Computed values

r2SCAN predicts that NdCrS$_{3}$ (Pnma) has a vibrational free energy (50 K) of 40 meV/atom, a vibrational free energy (100 K) of 38 meV/atom, a vibrational free energy (200 K) of 24 meV/atom, a vibrational free energy (298 K) of 1 meV/atom, a vibrational free energy (600 K) of -113 meV/atom and a vibrational free energy (1000 K) of -323 meV/atom.
r2SCAN + spin-orbit coupling predicts that Au$_{4}$SnP$_{10}$ (R3m) (remark: The undoped crystal's own electrons and holes change the coefficient by 10 μV/K or more up to 10²⁰ per cm³ at 300 K, up to 10²⁰ at 600 K and up to 10²¹ at 900 K, and the second set's often at heavier doping and lower temperature too. Those values, of which some even have their sign reversed, hang on the overlap, and on giving electrons and holes the same relaxation time. r2SCAN can close a real gap. HSE06 gives these bands no gap) has a undoped conductivity over relaxation time (a, 300 K) of 19 ×10¹⁸ per Ω m s, a undoped conductivity over relaxation time (a, 600 K) of 19 ×10¹⁸ per Ω m s, a undoped conductivity over relaxation time (a, 900 K) of 21 ×10¹⁸ per Ω m s, a undoped conductivity over relaxation time (c, 300 K) of 16 ×10¹⁸ per Ω m s, a undoped conductivity over relaxation time (c, 600 K) of 17 ×10¹⁸ per Ω m s and a undoped conductivity over relaxation time (c, 900 K) of 19 ×10¹⁸ per Ω m s.
r2SCAN predicts that Cu₂CoSiS₄ (I-42m) (absolute temperature 600 K) has a frequency below which heat is carried (50%) of 44 cm-1 and a frequency below which heat is carried (90%) of 81 cm-1.
r2SCAN+U gives La$_{5}$Mo$_{2}$O$_{12}$ (P1) (at a temperature of 300 K) a lattice thermal conductivity of 4.2 W/(m K), an isotopically pure lattice thermal conductivity of 4.3 W/(m K), a lattice thermal conductivity in 100 nm grains of 2.8 W/(m K), a lattice thermal diffusivity of 1.9 mm²/s, an isochoric heat capacity of 2.19 MJ/(m³ K) and a heat capacity weighted anharmonic linewidth percent of frequency of 2.8.